Computed values

formula & space group & system & functional & remark & result \\
\hline
monoclinic Pd$_{4}$Ag$_{5}$ & C2/m & substitutional Cu on the Pd site (CuPd) (next to 8 Ag and 4 Pd), 1 out of 16 & HSE06 & - & DOS within ~0.4 eV of E$_{F}$ 0.226 states/eV per atom \\
Mg$_{2}$Ir$_{3}$Sb & - & thin (10$\bar{1}$0)-oriented layer, thickness: approx. 8 Å, indexing: ordered cell, substitution: Zn for outermost Mg & PBEsol & - & DOS within ~0.2 eV of E$_{F}$ 0.625 states/eV per atom \\
YCu4 & I4/mmm & - & BEEF-vdW & doubtful: it includes the strain energy of another functional's geometry & E$_{f}$ -0.14 eV atom⁻¹ \\
monoclinic ZrTeS$_{2}$ & Pm & - & r2SCAN+D3(BJ) & - & average S nearest-neighbor distance 2.349 Å; average Te nearest-neighbor distance 2.771 Å \\
rhombohedral InGa$_{2}$Al$_{4}$N$_{7}$ & R3m & neutral Al monovacancy (VAl) (site 3 of 4), 42 atoms per supercell & DSH & - & calculated highest occupied to lowest unoccupied eigenvalue gap 0.803 eV; net spin magnetization integrated over the cell 3 Bohr magnetons; largest local magnetic moment (spin contribution) 0.628 Bohr magnetons \\
triclinic MgGaAlSe$_{2}$Te$_{2}$ & P1 & substitutional Bi on the Se site (BiSe) (site 1 of 2), 1 out of 10 & PET-OMat-S (machine-learned potential) & - & substitutional energy 2.38 eV \\
MgCd2ZnO4 & P2/m & neutral Cd-on-Mg antisite, 32-atom cell, from the pure elements & r2SCAN & - & formation enthalpy 3.57 eV \\
hexagonal HfTiAsP & P6$_{3}$mc & neutral Ti interstitial ($\mathrm{Ti_{i}}$), 32 atoms per supercell & HLE17 & - & DOS within ~0.4 eV of E$_{F}$ 0.475 states/eV per atom \\
tetragonal Zr$_{8}$Cu(100) & I4/mmm & t$_{film}$ = 4.7 Å & EAM (force field) & - & specific surface energy 1.45 J/m2 \\
triclinic NaFeSO$_{4}$F & P$\bar{1}$ & - & HISS & - & calculated highest occupied to lowest unoccupied eigenvalue gap 5.984 eV; largest local magnetic moment (spin contribution) 3.552 Bohr magnetons \\
tetragonal CaZnGa$_{3}$ & I4mm & - & r2SCAN+SOC & - & atomic volume 19.1 Å³ per atom \\
NiCuAl & Cmcm & (010) surface, 11.7 Å film & HSE06 & doubtful: it includes the strain energy of another functional's geometry & specific surface energy 2.07 J/m2 \\